{"compound": "monoclinic Pb₄Sn₄Se₂Te₃S₃", "space_group": "C2/m", "method": "HSE06", "remark": "doubtful: the cell and its end members may not have kept one structure", "excess enthalpy over a mechanical mixture of Cmmm Pb₂Sn₂SeTe₃ and Cmmm Pb₂Sn₂SeS₃ [meV per atom]": 20.66}